{"compound": "CdZrN2", "space_group": "I41/amd", "system": "+1.5% uniaxial strain along [001], other dimensions held", "method": "HSE", "average nearest-neighbor distance [angstrom]": 2.236, "shortest N nearest-neighbour distance [angstrom]": 2.217, "maximum first-shell N–neighbour separation r_max [angstrom]": 2.293}
{"compound": "trigonal In5AlN3As3", "space_group": "P3m1, trigonal", "system": "applied [0001]–[11-20] shear of +4.5%", "method": "r²SCAN", "average nearest-neighbor distance [angstrom]": 2.247, "shortest N nearest-neighbour distance [angstrom]": 1.881, "maximum first-shell N–neighbour separation r_max [angstrom]": 2.307}
{"compound": "orthorhombic SrCuO2", "system": "applied [001]–[100] shear of +1.12%", "method": "r²SCAN", "average nearest-neighbor distance [angstrom]": 2.043, "shortest Sr nearest-neighbour distance [angstrom]": 2.488, "maximum first-shell Sr–neighbour separation r_max [angstrom]": 2.686}
{"compound": "orthorhombic C2N2Te3", "space_group": "Pnma, orthorhombic", "system": "+3.6% equibiaxial strain in (100), other strain components zero", "method": "r2SCAN+D3(BJ)", "average nearest-neighbor distance [angstrom]": 1.644, "shortest Te nearest-neighbour distance [angstrom]": 2.061, "maximum first-shell Te–neighbour separation r_max [angstrom]": 2.735}
{"compound": "trigonal Ga4NP3", "space_group": "P3m1, trigonal", "system": "+2% strain along [1-100], no Poisson relaxation", "method": "r²SCAN", "average nearest-neighbor distance [angstrom]": 2.211, "shortest N nearest-neighbour distance [angstrom]": 1.963, "maximum first-shell N–neighbour separation r_max [angstrom]": 2.283}
{"compound": "CoNi2Ge4", "space_group": "C2/m", "system": "on the lattice of CoPt2Ge4", "method": "r²SCAN", "average nearest-neighbor distance [angstrom]": 2.443, "average nearest-neighbor distance at the 9-coordinate Ni site [angstrom]": 2.644}
{"compound": "monoclinic NbMoSe5", "space_group": "P2_1/m, monoclinic", "system": "using the NbCrSe5 cell parameters", "method": "rev-vdW-DF2", "average nearest-neighbor distance [angstrom]": 2.534, "average nearest-neighbor distance at the 6-coordinate Mo site [angstrom]": 2.602}
{"compound": "hexagonal Ba2SrCl6", "space_group": "P-62m, hexagonal", "system": "using the Ba2SrBr6 cell parameters", "method": "r²SCAN", "average nearest-neighbor distance [angstrom]": 3.287, "average first-shell bond length around the Cl site [angstrom]": 3.619}